Simulation summary

amorphous SiO2 with 4.1 OH/nm², reaction O-Si(nPr)(OMe)2* + H2O → O-Si(nPr)(OH)(OMe)* + MeOH (co-reactant's ligand exchange; following O-H* + Si(nPr)(OMe)3 → O-Si(nPr)(OMe)2* + MeOH; the grafted Si is bonded to one O of the surface), surface supercell of 1.45 nm² / RPBE//r2SCAN+rVV10 (remark: r2SCAN+rVV10 missed its lab check on barriers; one patch of a glass that a learned potential made) / energy barrier measured from the adsorbed state 1.29 eV / TS energy vs. separated reactants 1.34 eV / ΔE‡_rev (adsorbed products) 1.18 eV / overall activation energy, largest rise from any state to a later one, with desorption included 1.34 eV